a Pt3CuAl2(110) slab [P4/mmm] (6.0 Å thin film) was studied in r2SCAN+SOC (remark: doubtful: it includes the strain energy of another functional's geometry), where its E_surf equals 1.7 J m⁻². Within PBEsol, a RaPbTeO6(11-20) slab [P312] (5.5 Å thin film) is found to have an E_surf of 0.8 J m⁻². Within PET-OMAD-S (machine-learned potential), a Sr5Ca2(001) slab [C2/c] (5.3 Å thin film) is found to have an E_surf of 0.4 J m⁻². Within PBEsol, a FeIrB(010) slab [Fdd2] (9.7 Å thin film) is found to have an E_surf of 2.2 J m⁻². The (10-11) surface of Cu2SnP2 [P-3m1] (5.9 Å film) was studied in LDA (remark: doubtful: it includes the strain energy of another functional's geometry), where its E_surf equals 0.7 J m⁻². a B2 neptunium monoarsenide(110) slab (12.1 Å thin film) was studied in MS-PBEl (remark: doubtful: it includes the strain energy of another functional's geometry), where its E_surf equals 0.9 J m⁻². Within PBEsol, a Ta3Cr(110) slab [P4/mmm] (6.7 Å thin film) is found to have an E_surf of 2.8 J m⁻². Within r2SCAN, an Y3PSb2(100) slab [I4/mmm] (4.2 Å thin film) is found to have an E_surf of 1.0 J m⁻².